compound & symmetry & functional & remark & enthalpy of mixing ΔH$_{mix}$ from the P-3m1 end members K$_3$H$_2$F and K$_3$H$_2$Cl [meV per atom] \\
\hline
ClFH$_4$K$_6$ & C2/m & r2SCAN+D4 & doubtful: it includes the strain energy of another functional's geometry & 14.83 \\